Simulation summary

[r2SCAN meta-GGA] KTlTa2Te2O12 (Imm2), (001) surface (remark: may be polar): surface energy γ = 1.14 J/m²
[r2SCAN meta-GGA] Sc2ReB3 (Cmcm): average volume per atom = 11.5 Å³/atom
[r2SCAN meta-GGA] RbGa3O5 (P212121): E_f = -2.04 eV per atom
[r2SCAN meta-GGA] KSc6Zr2N9 (P-3m1): average volume per atom = 12.3 Å³/atom